Simulation summary

According to r2SCAN+rVV10, Pd(111) with adsorbed CO2 and no other surface species or termination layer (coverage 0.95 per nm², intact) (remark: this method missed its lab check) has an adsorption energy (negative if bound) of -0.29 eV.
According to RPBE on r2SCAN geometries, Na at an Ti site in a-Ru50Ti50 (mean over sites) (remark: the same calculation in r2SCAN missed its lab check; a learned potential made the glass; other atoms move most in some hops; some hops don't start from their lowest state; only 1 site gave a value; sites were chosen for an easy hop of the host's atom) has an activation energy of the vacancy hop relative to Ti's own (barrier difference less binding) of -0.92 eV.
According to PBEsol with a finer k-mesh on r2SCAN+rVV10 geometries, a wurtzite-type Al0.86Sc0.14N(0001) capacitor with Ta-terminated TaN(111) electrodes at zero bias (8 cation planes thick, ordered alloy with zigzag chains of the rarer cation, rock-salt TaN strained to fit the film, abrupt single-domain model) (remark: the same calculation in HSE06 missed its lab check; an electrode reconstructed) has an electron barrier (interface that the polarization points away from) of 1.51 eV, an electron barrier (interface that the polarization points toward) of 1.68 eV, a hole barrier (interface that the polarization points away from) of 1.86 eV and a hole barrier (interface that the polarization points toward) of 1.69 eV.
At the r2SCAN level, one impact of a neutral 25 eV O atom on rearranged form of bare β-Si3N4(0001) (incident along the normal, aimed at a point 0.1 Å from the highest Si atom, on a line that passes 0.10 Å from Si 0.6 Å below the top and 1.66 Å from N at the top, slab at 0 K, at the moment of the greatest force on the projectile) (remark: not checked against measurements; one trajectory, not a mean) shows a potential energy (relative to the slab at rest and the projectile far away) of 17.17 eV.
At the ωB97M-V/SMD//B3LYP-D4 level, the fourth transition state in the aqueous cleavage of the Si-N bond of Si(SiH3)2(NH2)-NHSiH3 (a cluster model of silicon-rich nitride) by water (helped by H3PO4) (3 further explicit waters, etchant at 1 mol/L, associative path; at this point: H transfer) shows a Si-N Wiberg bond order (bond to the leaving group) of 0.42, an intrinsic atomic orbital charge on the central Si of 1.05 e and an intrinsic atomic orbital charge on the leaving N of -0.92 e.
At the RPBE//rev-vdW-DF2 level, CH3CH2I* → CH2CH2I* + H* on Mo(110) already carrying 10.7 × 10¹⁴ CO/cm² (1.12 nm² cell) (remark: not checked against measurements) shows a reaction energy (each species adsorbed separately) of 1.86 eV.
According to rev-vdW-DF2, adsorbed CHNH2 → adsorbed CNH2 + adsorbed H on θ-CuAl2(101) with Al/Cu termination (remark: not checked against measurements) has a reaction energy (each species adsorbed separately) of 0.44 eV.
According to PW6B95-D3(BJ)//ωB97X-D3(BJ), the gas-phase formation of SiHF3 and CH4 from SiHF2CH3 and HF by protonolysis (remark: the same calculation in ωB97M-V missed its lab check on activation energies) has an activation enthalpy at 298 K (from separated reactants, singlet path) of 126.2 kJ/mol.
At the PBEsol on rescaled r2SCAN geometries level, B migration by the interstitial mechanism in Ru2Al3 in I4/mmm (remark: not checked against measurements) shows a migration barrier for diffusion within the (001) plane (without zero-point energy) of 1.81 eV and a migration barrier for diffusion within the (001) plane (with zero-point energy from r2SCAN) of 1.78 eV.
According to G0W0@ωB97X-D3(BJ)//ωB97X-D3(BJ), gaseous Ru(OAc)3 (name: tris(acetato)ruthenium) (remark: not checked against measurements) has a binding energy of occupied level 19 (counted from the highest, with levels of like energy grouped) of 18.5 eV, a binding energy of occupied level 20 (counted from the highest, with levels of like energy grouped) of 24.4 eV, a binding energy of occupied level 21 (counted from the highest, with levels of like energy grouped) of 30.2 eV and a binding energy of occupied level 22 (counted from the highest, with levels of like energy grouped) of 33.5 eV.
At the RPBE//rev-vdW-DF2 level, N(CH3)2* → CH3NCH2* + H* on C-precovered, Si-terminated Mo3Si(110) (8.9 C/nm²) (1.35 nm² cell) (remark: the surface itself rearranges; the barrier may be too high, as the path starts above the reactants' lowest state; the layer rearranges into a higher form than its reference, and a lower one may exist; may include a further rebuilding of the surface) shows an activation barrier from the adsorbed reactant of 1.61 eV and a reverse activation barrier from the separately adsorbed products of 0.89 eV.
At the r2SCAN level, a Zn atom (bonded to 3 O; to 4 O without the defect; 1.95 Å from the defect) at an O vacancy (charge 0; the missing O was bonded to 1 In and 3 Zn; nearest metals In at 1.8 Å, Zn at 1.9 Å, Zn at 2.1 Å, Zn at 2.7 Å and Zn at 3.7 Å) in a-InGaZnO (In:Ga:Zn = 5:1:6) (remark: such values missed their lab check; a learned potential made the glass) shows a quadrupole coupling C_Q of ⁶⁷Zn of 24.1 MHz and a field-gradient asymmetry η of 0.07.
According to r2SCAN, a Ga atom (bonded to 5 O; 3.40 Å from the defect) at an O vacancy holding one H (charge +1; as H on metal; the missing O was bonded to 3 Ga; nearest metals Ga at 1.9 Å, Ga at 2.2 Å, Ga at 2.5 Å, Ga at 3.4 Å and Ga at 3.4 Å) in amorphous InGaO_x (In/Ga = 1/5) (remark: not checked against measurements; a learned potential made the glass; includes a lasting rearrangement of the glass; without the cell's charged background, about 0.2 eV higher per unit of positive charge; with the core hole its sign may differ) has an initial-state Ga 1s binding-energy shift (relative to its element's mean in the defect-free film) of 0.02 eV and an initial-state Ga 1s binding-energy shift (relative to the same atom without the defect) of 0.09 eV.
At the r2SCAN+rVV10 level, the reaction In (second layer) + Si (top layer) → In (top layer) + Si (second layer) (direct exchange between the top two layers; the two bonded atoms swap places directly, with no adatom or vacancy to help) on clean Si(001)-(2×1) under +3.0% biaxial strain (2.51 nm² cell) (remark: not checked against measurements; a bare dimer is flat rather than buckled in some state; its electronic state is in doubt; on this stretched face a flat dimer may be lower) shows an activation barrier of 1.19 eV and a reverse barrier of 1.93 eV.
According to r2SCAN+rVV10, initially bare m-WO3(001) after substitution of 3.7 O/nm² by 2 Br per O removed (1.08 nm² cell) has a mean Bader charge before the modification (surface W bonded to 1 Br of the added atoms) of 3.12 e, a mean Bader charge after the modification (surface W bonded to 1 Br of the added atoms) of 3.01 e, a mean length of the intact back bonds to O before the modification (surface W bonded to 1 Br of the added atoms) of 1.929 Å and a mean length of the intact back bonds to O after the modification (surface W bonded to 1 Br of the added atoms) of 1.906 Å.
According to r2SCAN on HSE06 geometries, an As_Si-Hf_Si pair in low quartz (silicon dioxide) (charge 0, spin 1/2, about C1 symmetry, nucleus: O with 2 Si at 1.62 to 1.63 Å, 4.23 Å from the atom with the most spin) (remark: this charge is never the stable one) has a quadrupole coupling eQVzz/h of ¹⁷O of -4.90 MHz and a net spin on the atom (in its Voronoi cell) of 0.016 electrons.